compound & symmetry & system & method & DOS near E$_F$ (about ±0.2 eV) [states/eV per atom] \\
\hline
V5Al3 & I-4m2 & (100) surface, 5.5 Å film & DFT-HSE06 & 0.678 \\